DFT results

aqueous cleavage of the Si-H bond of SiF3-H by F⁻ with NH4⁺, 3 further explicit waters, etchant at 1 mol/L, its parts already together, associative path by PBE0-D3(BJ)/SMD//B3LYP-D4 (remark: this method missed its lab check; no saddle was found, so a constrained structure stands in for it; in ωB97M-V/SMD it lies below a neighboring minimum, so is no barrier from that side) → free energy of the Si–F bond-forming transition state TS1 relative to the isolated reactants at 25 °C 28.6 kJ mol⁻¹
cubic RuSi (space group Pm-3m), Cr diffusion by exchange with a vacancy, on Si's site, paired with a vacancy of Si, rich limits set by the pure elements or spontaneous vacancies, ignoring other compounds by optB86b-vdW on r2SCAN geometries (remark: the same calculation in r2SCAN missed its lab check; diffusion in real samples may be far faster) → Ru-rich activation energy for diffusion via equilibrium vacancies 3.59 eV, Si-rich activation energy for diffusion via equilibrium vacancies 4.19 eV
α-cristobalite SiO2(101) slab bearing 4.9 single silanols (≡Si-OH) per square nanometer of surface, band of the antisymmetric Si-O stretch of O bonded to two Si (one mode per cell) at the reacting site before the step O-SiMe3* + Al2Me6 → O-Al2Me5* + SiMe4 (earlier: SiMe3(NMe2) binds at O-H and loses NMe2 as HNMe2), 1.6 nm² cell by rev-vdW-DF2 (remark: such values missed their lab check in r2SCAN+rVV10) → band position (harmonic approximation) 1041 cm-1
cubic Sc2O3 (space group Ia-3), N_O, net spin 1 μB at charge 0 and 0 μB at charge -1 by DFT (r2SCAN) (remark: this method missed its lab check) → trap level E_t − E_v (0/-1) 1.46 eV, trap depth E_c − E_t (0/-1) 2.98 eV
otherwise hydrogen-terminated Si(110) surface, band of the bend of SiH bonded to three Si (2 modes per cell) at the reacting site after the step Ge2H6(g) → Ge2H5* + H* (at two bonded surface atoms (bare Si and bare Si)), 1.3 nm² cell by DFT (PBEsol) (remark: not checked against measurements; the product may have lower forms) → infrared intensity I_⊥ (per cell, field perpendicular to the surface plane) 63 km/mol
TS for gas-phase protolytic ligand exchange between ZrF4 and CH3CH(CH3)OH forming Zr(CH3CH(CH3)O)F3 with release of HF, singlet path by ωB97X-D3(BJ) → magnitude of the imaginary vibrational frequency 242 cm-1, Hirshfeld charge of the first reactant fragment -0.09 e
amorphous indium gallium zinc oxide with an atomic ratio of In:Ga:Zn = 1:3:2, In atom (bonded to 5 O; 3.13 Å from the defect) at an O vacancy (charge 0; the missing O was bonded to 2 In and 2 Zn; nearest metals Zn at 1.4 Å, In at 1.8 Å, Zn at 2.3 Å, In at 3.1 Å and Zn at 3.2 Å) by DFT (r2SCAN) (remark: not checked against measurements; a learned potential made the glass; with the core hole its sign may differ) → ΔE_B(In 1s, initial state) with respect to the pristine-film In average 0.70 eV, initial-state In 1s core-level binding energy shift relative to the same atom in the defect-free structure 0.34 eV
amorphous Zr2Al2O7, one triplet O2 molecule, at one cell's lowest site, centred 0.97 Å from the nearest atom of the undisturbed glass, closest contact O to Al 2.00 Å by r2SCAN on r2SCAN+rVV10 geometries (remark: not checked against measurements; a learned potential made the glass; bonds of the glass change; the search can miss sites where the gas takes an electron or reacts) → incorporation energy relative to the isolated gas species (negative if bound) 1.89 eV